With transition-state theory on r²SCAN+rVV10, we obtain for the reaction O-H* + Ir(acac)3 → O-Ir(acac)2* + Hacac (Ir(acac)3 = tris(acetylacetonato)iridium) at a full inhibitor layer of (dimethylamino)trimethylsilane (bound by SiMe3(NMe2) + H* → SiC3H9* + C2H7N; 0.7 per nm²) on methylated amorphous SiO2 with 2.8 Si-CH3/nm² and 1.4 OH/nm² (model of SiOCH) (1.45 nm² surface unit cell, gas-phase pressure of 10 Pa) (remark: not checked against measurements; crowded by its periodic images; one patch of a glass that a learned potential made; the slab may have a lower form; with estimated vibrations) an Arrhenius Ea of the reaction from the adsorbed state at 250 °C of 2.49 eV, a log10 of the forward prefactor in s⁻¹ at 250 °C, with the adsorbed state as the initial state of 10.5, a common logarithm of the forward reaction rate coefficient (per second, from the adsorbed state) at 250 °C of -13.4 and a log10 of the one-way (forward) rate per site in s⁻¹ at 250 °C, with no reverse reaction of -19.9.